Calculated properties

Within r²SCAN-D4//ωB97X-D3(BJ), the InCl2 + NH2 dissociation channel of the isolated InCl2(NH2) molecule (remark: not checked against measurements) is found to have a bond dissociation energy at 0 K of 2.69 eV.
the removal of one iodine atom from an isolated InOI molecule to leave InO was studied in B2GP-PLYP-D3(BJ)//ωB97X-D3(BJ) (remark: not checked against measurements), where its bond dissociation energy at 0 K equals 2.38 eV.
Within PBE0-D3(BJ)//ωB97X-D3(BJ), the gas-phase dissociation NiCl2(SMe2) → NiCl(SMe2) + Cl (remark: not checked against measurements) is found to have a bond dissociation energy at 0 K of 3.25 eV.
Within r²SCAN-D4//ωB97X-D3(BJ), the removal of one chlorine atom from an isolated CHClBr molecule to leave CHBr (remark: not checked against measurements; a ground state's spin is unsure) is found to have a bond dissociation energy at 0 K of 3.80 eV.
the removal of one hydrogen atom from an isolated Re(O)H molecule to leave ReO was studied in ωB97M-V//ωB97X-D3(BJ) (remark: not checked against measurements; a ground state's spin is unsure; lacks the spin-orbit correction), where its bond dissociation energy at 0 K equals 3.09 eV.
the gas-phase dissociation HCHO → CH2 + O was studied in r²SCAN-D4//ωB97X-D3(BJ) (remark: not checked against measurements), where its bond dissociation energy at 0 K equals 7.39 eV.
the removal of one iodine atom from an isolated CH2BrI molecule to leave CH2Br was studied in r²SCAN-D4//ωB97X-D3(BJ) (remark: not checked against measurements), where its bond dissociation energy at 0 K equals 1.98 eV.
the gas-phase dissociation C6F5 → C6F4 (SMILES Fc1c#cc(F)c(F)c1F) + F (parent molecule: pentafluorophenyl radical) was studied in ωB97M-V//ωB97X-D3(BJ) (remark: not checked against measurements), where its bond dissociation energy at 0 K equals 3.92 eV.
the gas-phase dissociation AsHI → AsI + H was studied in CCSD(T)//ωB97X-D3(BJ) (remark: not checked against measurements), where its bond dissociation energy at 0 K equals 2.72 eV.
the gas-phase dissociation AsH2(OtBu) → AsH2 + OtBu was studied in ωB97M-V//ωB97X-D3(BJ) (remark: not checked against measurements), where its bond dissociation energy at 0 K equals 2.77 eV.
the gas-phase dissociation WMe5 → WMe4 + CH3 was studied in B2GP-PLYP-D3(BJ)//ωB97X-D3(BJ) (remark: not checked against measurements), where its bond dissociation energy at 0 K equals 1.77 eV.
the removal of one oxygen atom from an isolated TaOF3 molecule to leave TaF3 was studied in CCSD(T)//ωB97X-D3(BJ) (remark: not checked against measurements), where its bond dissociation energy at 0 K equals 7.94 eV.
CF3OCF=CF2(g) dissociating to CF3OCFCF(g) and F(g) (parent molecule: perfluoro(methyl vinyl ether)) was studied in r²SCAN-D4//ωB97X-D3(BJ) (remark: not checked against measurements), where its bond dissociation energy at 0 K equals 5.34 eV.
Within r²SCAN-D4//ωB97X-D3(BJ), the gas-phase dissociation BCl3(thf) → BCl3 + THF (thf: tetrahydrofuran) (remark: not checked against measurements) is found to have a bond dissociation energy at 0 K of 0.69 eV.
the gas-phase dissociation WCl5(SMe) → WCl4(SMe) + Cl was studied in B2GP-PLYP-D3(BJ)//ωB97X-D3(BJ) (remark: not checked against measurements), where its bond dissociation energy at 0 K equals 2.09 eV.
the gas-phase dissociation InH3(py) → InH2(py) + H (py: pyridine) was studied in PBE0-D3(BJ)//ωB97X-D3(BJ) (remark: not checked against measurements), where its bond dissociation energy at 0 K equals 3.01 eV.
Within r²SCAN-D4//ωB97X-D3(BJ), the gas-phase dissociation Ti(vinyl)(OMe)3 → Ti(vinyl)(OMe)2 + OCH3 (remark: not checked against measurements) is found to have a bond dissociation energy at 0 K of 4.34 eV.
the removal of one oxygen atom from an isolated SnOF molecule to leave SnF was studied in PBE0-D3(BJ)//ωB97X-D3(BJ) (remark: not checked against measurements), where its bond dissociation energy at 0 K equals 3.40 eV.
Within ωB97M-V//ωB97X-D3(BJ), the removal of one chlorine atom from an isolated SiCl2(NH2) molecule to leave SiCl(NH2) (remark: not checked against measurements) is found to have a bond dissociation energy at 0 K of 2.58 eV.
the SiF + NH3 dissociation channel of the isolated SiF(NH3) molecule was studied in B2GP-PLYP-D3(BJ)//ωB97X-D3(BJ) (remark: not checked against measurements), where its bond dissociation energy at 0 K equals 0.74 eV.
the removal of one bromine atom from an isolated SbO2Br molecule to leave SbO2 was studied in ωB97M-V//ωB97X-D3(BJ) (remark: not checked against measurements), where its bond dissociation energy at 0 K equals 1.83 eV.
Within PBE0-D3(BJ)//ωB97X-D3(BJ), the gas-phase dissociation HfCl3(OPh) → HfCl3 + OPh (remark: not checked against measurements) is found to have a bond dissociation energy at 0 K of 4.48 eV.
the gas-phase dissociation TaFCl2 → TaFCl + Cl was studied in CCSD(T)//ωB97X-D3(BJ) (remark: not checked against measurements; a ground state's spin is unsure), where its bond dissociation energy at 0 K equals 4.85 eV.
Within CCSD(T)//ωB97X-D3(BJ), the removal of one chlorine atom from an isolated MgClI molecule to leave MgI (remark: not checked against measurements) is found to have a bond dissociation energy at 0 K of 4.71 eV.
Within B2GP-PLYP-D3(BJ)//ωB97X-D3(BJ), the CH3CO + OH dissociation channel of the isolated AcOH molecule (parent molecule: acetic acid) (remark: not checked against measurements) is found to have a bond dissociation energy at 0 K of 4.56 eV.
the gas-phase dissociation Mo(MeCp)(NO) → Mo(NO) + MeCp was studied in r²SCAN-D4//ωB97X-D3(BJ) (remark: not checked against measurements; a ground state's spin is unsure), where its bond dissociation energy at 0 K equals 3.36 eV.
Within CCSD(T)//ωB97X-D3(BJ), the gas-phase dissociation Ni(CNMe) → Ni + CNMe (CNMe: methyl isocyanide) (remark: not checked against measurements; some of this molecule's thresholds have a large triples correction) is found to have a bond dissociation energy at 0 K of 2.00 eV.
Within r²SCAN-D4//ωB97X-D3(BJ), the dissociation of an isolated Rh(allyl) molecule into atomic rhodium and an allyl radical (remark: not checked against measurements; a ground state's spin is unsure; an atom's spin-orbit lowering may be too small) is found to have a bond dissociation energy at 0 K of 2.99 eV.
Within PBE0-D3(BJ)//ωB97X-D3(BJ), the removal of one oxygen atom from an isolated MnOCl molecule to leave MnCl (remark: not checked against measurements) is found to have a bond dissociation energy at 0 K of 3.94 eV.
Within PBE0-D3(BJ)//ωB97X-D3(BJ), the removal of one hydrogen atom from an isolated MnH(CO)2 molecule to leave Mn(CO)2 (remark: not checked against measurements; a ground state's spin is unsure) is found to have a bond dissociation energy at 0 K of 2.27 eV.
Within ωB97M-V//ωB97X-D3(BJ), the removal of one oxygen atom from an isolated TeO2Cl molecule to leave TeOCl (remark: not checked against measurements) is found to have a bond dissociation energy at 0 K of 2.29 eV.
Within r²SCAN-D4//ωB97X-D3(BJ), the removal of one fluorine atom from an isolated SiF3(OAc) molecule to leave SiF2(OAc) (remark: not checked against measurements) is found to have a bond dissociation energy at 0 K of 6.82 eV.